DFT results

* Al4PN3 (Pm-3m): PET-OMAD-S (machine-learned potential) (remark: doubtful: the cell and its end members may not have kept one structure) energy of mixing from AlN and AlP in the Fm-3m structure 563.5 meV/atom